Simulation summary

fergusonite gadolinium tantalate [#15], substitutional nitrogen on the oxygen site (NO) (3-fold site), 1-in-16 replacement by DFT (PBEsol) → lattice constant a 7.043 Å, lattice constant b 11.04 Å, lattice constant c 5.077 Å, mean distance from the doped site to its nearest neighbour 1.929 Å, change in volume per atom 0.725 %
trigonal Pt-Al compound Pt$_2$Al$_3$ [#164], substitutional indium on the aluminum site (InAl) (6-fold site), 1-in-27 replacement by r2SCAN meta-GGA → density of states within about 0.4 eV of the Fermi level 0.183 states/eV per atom
rhombohedral Ga$_7$P$_6$Sb [#160], neutral gallium-on-phosphorus antisite (GaP) (site 2 of 6), 42-site supercell by DFT (PBEsol) (remark: doubtful: the moment doesn't fit the electron count, so bands are partly filled on this k-mesh) → net spin moment of the cell 0.734 μB, largest spin moment on one atom 0.067 μB
LaCo2BP [I4mm], Y substituting for La, 1 in 5 by r2SCAN meta-GGA → density of states within about 0.4 eV of the Fermi level 0.549 states/eV per atom
hexagonal scandium rhodium boride (ScRh$_3$B$_4$) [#176], neutral boron vacancy (VB) (8-fold site), 32-atom host supercell, chemical potentials taken from the elemental phases by HSE06 hybrid DFT (remark: doubtful: it includes the strain energy of another functional's geometry) → defect formation energy 2.33 eV
MgTaRuIr [F-43m], neutral Ir-on-Ru antisite, 32-atom cell, from the pure elements by SG4 (remark: doubtful) → defect formation energy -0.10 eV
cubic palladium bismuth selenide (PdBiSe) [#198], (001) facet, 6.4 Å thick layer by HSE06 hybrid DFT (remark: doubtful: this k-mesh is coarse for a metal) → electron affinity 4.23 eV
rhombohedral Zn$_2$Cd$_5$S$_4$Se$_3$ [#160], neutral cadmium vacancy (VCd) (site 5 of 5), 42-site supercell by r2SCAN meta-GGA → mean outward shift of the defect site's first shell of neighbours -0.284 Å, largest shift of a host atom 0.291 Å
tetragonal NbSrNO$_2$ [#99], substitutional carbon on the nitrogen site (CN), 1-in-8 replacement by HSE06 hybrid DFT (remark: doubtful: it includes the strain energy of another functional's geometry) → substitution energy 4.29 eV
monoclinic Pb$_8$S$_5$SeTe$_2$ [#10], neutral sulfur vacancy (VS) (site 3 of 3), 32-atom host supercell, chemical potentials taken from the elemental phases by DFT (PBEsol) → defect formation energy 2.22 eV
gray As [R-3m], sheet, 3 layers by GAM → computed band gap 0.00 eV; vs measured: bulk As (grey amorphous): band gap = 1.2 eV (300 K)
cubic Ti-Co-Al compound Ti$_6$Co$_7$Al$_{16}$ [#225] by HSE06 hybrid DFT → energy of formation -0.41 eV/atom
rhombohedral AlIn$_4$N$_3$P$_2$ [#160], substitutional carbon on the nitrogen site (CN) (next to 4 In), doped with 16.7% carbon by r2SCAN meta-GGA → lattice constant a 3.663 Å, lattice constant c 47.00 Å, mean distance from the doped site to its 4 nearest neighbours 2.205 Å, change in volume per atom 0.658 %
Ba2Pd4Sn3Bi [C222], Ga substituting for Sn (5-fold site), 1 in 9 by PET-OMat-S (machine-learned potential) → substitution energy 0.08 eV
K2MnF5 [P4/mmm] by B3PW91 (remark: not the ground state) → net moment 0.50 μB/atom
tetragonal thallium manganese tin telluride (Tl$_2$MnSnTe$_4$) [#121], substitutional magnesium on the thallium site (MgTl), 1-in-8 replacement by DFT (PBEsol) (remark: not the ground state) → net spin moment of the cell 19 μB, largest spin moment on one atom 4.216 μB
orthorhombic MgGeAsP [#24] by r2SCAN meta-GGA → elastic Debye temperature 348.7 K
rhombohedral Ba-Pt-Cu compound Ba$_2$PtCu [#160] by rev-vdW-DF2 → density of states within about 0.4 eV of the Fermi level 0.733 states/eV per atom
monoclinic Al$_4$InAs$_2$Sb$_3$ [#8], (010) facet, 6.4 Å thick layer by HSE06 hybrid DFT → computed band gap 0.70 eV
monoclinic lanthanum thallium telluride (LaTl$_5$Te$_4$) [#12], (010) facet, 6.9 Å thick layer by N12 → electron affinity 3.14 eV
Ca2Al2O5 [Ima2], Pd substituting for Ca, 12.5% Pd by HSE06 hybrid DFT → computed widest gap near the Fermi level 2.746 eV, computed gap between filled and empty levels 2.746 eV, net spin moment of the cell 2 μB, largest spin moment on one atom 1.366 μB
trigonal MnKSbI$_6$ [#149], (11$\bar{2}$0) facet, 11.3 Å thick layer by HSE06 hybrid DFT → ionization energy 6.68 eV
CaPb2Te3, (010) film, about 10 Å thick by SCAN+rVV10 → ionization energy 4.58 eV
hexagonal potassium copper telluride (KCuTe) [#187], neutral copper vacancy (VCu), 24-site supercell by HISS → computed gap between filled and empty levels 0.000 eV